Simulation summary

[r2SCAN] amorphous phase of InGaZnO4 (3 K/ps quench), O atom (bonded to 1 In, 2 Ga and 1 Zn at 1.93 to 2.46 Å), undefected host, quenched structure no. 7 (remark: such values missed their lab check; a learned potential made the glass; the sign means little, as η is near 1): ¹⁷O C_Q = -2.65 MHz, EFG asymmetry parameter η = 0.91
[r2SCAN with semicore states] a-In–Ga–Zn–O with cation ratio In:Ga:Zn = 2:2:1, O atom (bonded to 2 In and 1 Ga at 1.86 to 2.23 Å), undefected host, quenched structure no. 4 (remark: such values missed their lab check; a learned potential made the glass): ¹⁷O C_Q = 5.67 MHz
[r2SCAN] amorphous In-Zn oxide (In:Zn = 1:2), O atom (bonded to 2 In and 2 Zn; 2.76 Å from the defect) at interstitial H (charge -1; as H on metal; nearest metals Zn at 1.6 Å, In at 2.0 Å, Zn at 2.3 Å, Zn at 2.8 Å and In at 3.3 Å) (remark: such values missed their lab check; a learned potential made the glass; usually not the lowest form at this charge): ¹⁷O C_Q = 2.08 MHz, EFG asymmetry parameter η = 0.78
[r2SCAN with semicore states] a-In–Ga–Zn–O with cation ratio In:Ga:Zn = 1:2:1, O atom (bonded to 1 In and 2 Ga at 1.83 to 2.06 Å), undefected host, quenched structure no. 1 (remark: such values missed their lab check; a learned potential made the glass): ¹⁷O C_Q = 5.76 MHz
[LAK on r2SCAN geometries] a-In–Ga–Zn–O with cation ratio In:Ga:Zn = 1:1:2, O atom (bonded to 1 In and 2 Zn at 1.94 to 2.17 Å), undefected host, quenched structure no. 1 (remark: such values missed their lab check; a learned potential made the glass): ¹⁷O C_Q = 4.08 MHz
[LAK on r2SCAN geometries] a-In–Ga–Zn–O with cation ratio In:Ga:Zn = 1:3:6, O atom (bonded to 1 In and 3 Zn; 3.85 Å from the defect) at an O vacancy (charge +2; the missing O was bonded to 1 In and 3 Zn; nearest metals Zn at 2.2 Å, In at 2.4 Å, Zn at 2.8 Å, Ga at 3.0 Å and Zn at 3.0 Å) (remark: such values missed their lab check; a learned potential made the glass): ¹⁷O C_Q = -1.82 MHz
[r2SCAN] amorphous In-Ga-Zn oxide (In:Ga:Zn = 2:1:1), O atom (bonded to 3 In; 3.69 Å from the defect) at interstitial H (charge -1; as H on metal; nearest metals Ga at 1.9 Å, In at 2.0 Å, Zn at 2.5 Å, In at 3.0 Å and In at 3.1 Å) (remark: such values missed their lab check; a learned potential made the glass; usually not the lowest form at this charge): ¹⁷O C_Q = 4.68 MHz, EFG asymmetry parameter η = 0.75
[r2SCAN] a-In–Ga–Zn–O with cation ratio In:Ga:Zn = 1:1:4, O atom (bonded to 4 Zn at 1.92 to 1.99 Å), undefected host, quenched structure no. 2 (remark: such values missed their lab check; a learned potential made the glass): ¹⁷O C_Q = -0.56 MHz, EFG asymmetry parameter η = 0.42
[HSE06 on r2SCAN geometries] amorphous indium gallium oxide with an atomic In:Ga ratio of 3:1, O atom (bonded to 2 In and 1 Ga; 3.67 Å from the defect) at interstitial H (charge -1; as a hydroxyl; nearest metals Ga at 2.4 Å, Ga at 2.5 Å, In at 2.7 Å, Ga at 2.8 Å and In at 3.0 Å) (remark: such values missed their lab check; a learned potential made the glass; it may ionize in a larger cell; metals trap two of the electrons, and in HSE06 such forms are almost never as stable as charge +1; includes a lasting rearrangement of the glass): ¹⁷O C_Q = 4.56 MHz